Calculated properties

Calculations on K5NaP2 in P-6m2 (gap: G0W0, wavelength: 589, thickness: 500) with an independent-particle absorption spectrum (r2SCAN+rVV10, shifted to G0W0's gap) yield a theoretical height of the onset of absorption above the band gap of 0.34 eV, a refractive index at 589 nm of 2.79 and a birefringence at 589 nm of 0.019.
With an independent-particle absorption spectrum (r2SCAN+rVV10, shifted to HSE06's gap), we obtain for TlInCl2 in Pnma (gap: HSE06, wavelength: 450, thickness: 500) a theoretical height of the onset of absorption above the band gap of 0.39 eV, a refractive index at 450 nm of 2.79 and a birefringence at 450 nm of 0.434.
Calculations on trigonal Br₃HgY in P-3 (gap: HSE06, wavelength: 589, thickness: 500) with an independent-particle absorption spectrum (r2SCAN+rVV10, shifted to HSE06's gap) yield a theoretical height of the onset of absorption above the band gap of 0.54 eV, a spread of the onset of absorption between polarisations of 0.40 eV, an absorption coefficient at 589 nm of 0.77 per μm, a limiting solar efficiency of a film 500 nm thick of 17.5 %, a refractive index at 589 nm of 2.52 and a birefringence at 589 nm of 0.602.
With an independent-particle absorption spectrum (r2SCAN, shifted to HSE06's gap), we obtain for tetragonal chromium(III) arsenate in I4₁md (gap: HSE06, wavelength: 589, thickness: 500) a theoretical height of the onset of absorption above the band gap of 1.08 eV, a spread of the onset of absorption between polarisations of 0.12 eV, an absorption coefficient at 589 nm of 0.00 per μm, a limiting solar efficiency of a film 500 nm thick of 2.5 %, a refractive index at 589 nm of 2.19 and a birefringence at 589 nm of 0.177.
Calculations on RbZnP in P63/mmc (gap: HSE06, wavelength: 589, thickness: 500) with an independent-particle absorption spectrum (r2SCAN, shifted to HSE06's gap) yield a theoretical height of the onset of absorption above the band gap of 0.04 eV, a refractive index at 589 nm of 3.06 and a birefringence at 589 nm of 1.094.
Measurements on EuSO4 (BaSO4 type, Pnma) find a refractive index of 1.666 (single crystal, at 589 nm, least principal value). With an independent-particle absorption spectrum (r2SCAN, shifted to HSE06's gap), we obtain for EuSO4 in I41/a (gap: HSE06, wavelength: 589, thickness: 500) a theoretical height of the onset of absorption above the band gap of 0.12 eV, a spread of the onset of absorption between polarisations of 0.00 eV, an absorption coefficient at 589 nm of 0.00 per μm, a limiting solar efficiency of a film 500 nm thick of 0.0 %, a refractive index at 589 nm of 1.76 and a birefringence at 589 nm of 0.010.